Computed values

crystal & space group & case & method & result \\
\hline
Ti$_{2}$Cu$_{3}$ & C2/m, no. 12 & - & DFT-PBEsol & Debye characteristic temperature from elastic data 369.8 K \\
CSi$_{3}$ & P$\bar{3}$m1, no. 164 & - & vdW-DF-C09 & N(E) within ~0.2 eV of E$_{F}$ 0.208 states/eV per atom \\
ZrTi$_{2}$O$_{6}$ & Cm, no. 8 & pressure: 2.5 GPa & DFT-r2SCAN & lowest Γ-point phonon frequency excluding acoustic modes (imaginary reported as negative) 108.2 cm⁻¹; relative permittivity ε$_{r}$ (electronic contribution, averaged over directions) 5.396; long-wavelength index of refraction (isotropic average) 2.323 \\
Mg$_{2}$AlNO$_{2}$ & Cmc2$_{1}$, no. 36 & - & PBE0 & theoretical energy gap 5.02 eV \\